Simulation summary

Co4FeGe3 (space group P4/mmm, #123) | PBEsol | C13: 142.1 GPa | C33: 248.4 GPa | C44: 44.93 GPa | highest spin moment of any atom: 2.824 Bohr magnetons | Poisson's ratio from the Hill-averaged bulk and shear moduli: 0.401
NbW3 (space group P4/mmm, #123) | HISS | C13: 193.7 GPa | C33: 508.9 GPa | C44: 113.8 GPa | Poisson's ratio from the Hill-averaged bulk and shear moduli: 0.310 | longitudinal sound speed in the polycrystalline material: 5.370 km/s | polycrystalline transverse sound velocity: 2.815 km/s
Al7P2As2Sb3 (space group I-4m2) | PBEsol | C13: 50.27 GPa | C33: 96.06 GPa | C44: 44.52 GPa | Poisson's ratio from the Hill-averaged bulk and shear moduli: 0.275 | empirically estimated Vickers hardness: 5.324 GPa | longitudinal sound speed in the polycrystalline material: 5.546 km/s
RbMgP (space group P4/nmm) | PBEsol | C13: 15.94 GPa | C33: 35.98 GPa | C44: 13.78 GPa | Poisson's ratio from the Hill-averaged bulk and shear moduli: 0.217 | longitudinal sound speed in the polycrystalline material: 4.267 km/s | polycrystalline transverse sound velocity: 2.564 km/s
AlAuSe4Si (space group I-4, #82) | vdW-DF3-opt1 | C13: 36.57 GPa | C33: 65.94 GPa | C44: 28.34 GPa | Poisson's ratio from the Hill-averaged bulk and shear moduli: 0.287 | longitudinal sound speed in the polycrystalline material: 3.605 km/s | polycrystalline transverse sound velocity: 1.972 km/s
Al3AsP2 (space group I-4m2, #119) | LDA | C13: 62.34 GPa | C33: 125.6 GPa | C44: 60.70 GPa | Poisson's ratio from the Hill-averaged bulk and shear moduli: 0.263 | empirically estimated Vickers hardness: 7.109 GPa | longitudinal sound speed in the polycrystalline material: 7.102 km/s
B2GaNP2 (space group P3m1, #156) | PBEsol | C13: 55.18 GPa | C33: 405.3 GPa | C44: 108.2 GPa | Poisson's ratio from the Hill-averaged bulk and shear moduli: 0.186 | empirically estimated Vickers hardness: 20.00 GPa | longitudinal sound speed in the polycrystalline material: 9.312 km/s
CaCuIrZn (space group R3m, #160) | r2SCAN | C13: 18.86 GPa | C33: 98.34 GPa | C44: 13.84 GPa | Poisson's ratio from the Hill-averaged bulk and shear moduli: 0.312 | longitudinal sound speed in the polycrystalline material: 3.855 km/s | polycrystalline transverse sound velocity: 2.013 km/s
CoRh4 (space group I4/m, #87) | PBEsol | C13: 199.0 GPa | C33: 410.3 GPa | C44: 195.7 GPa | highest spin moment of any atom: 1.555 Bohr magnetons | Poisson's ratio from the Hill-averaged bulk and shear moduli: 0.260 | longitudinal sound speed in the polycrystalline material: 6.296 km/s
MgSn2 (space group R-3m, #166) | r2SCAN | C13: 31.36 GPa | C33: 59.62 GPa | C44: 20.14 GPa | Poisson's ratio from the Hill-averaged bulk and shear moduli: 0.298 | longitudinal sound speed in the polycrystalline material: 3.577 km/s | polycrystalline transverse sound velocity: 1.920 km/s
InPdSr (space group P-6m2, #187) | PBEsol | C13: 33.05 GPa | C33: 41.15 GPa | C44: 20.83 GPa | isotropically averaged Drude plasma energy: 5.353 eV | basal-plane Drude plasma energy ħω_p: 5.805 eV | intraband plasma energy for polarisation parallel to the c axis: 4.308 eV
GaInTe4Zn (space group I-4, #82) | PBEsol | C13: 23.75 GPa | C33: 48.14 GPa | C44: 24.74 GPa | Poisson's ratio from the Hill-averaged bulk and shear moduli: 0.257 | longitudinal sound speed in the polycrystalline material: 3.161 km/s | polycrystalline transverse sound velocity: 1.808 km/s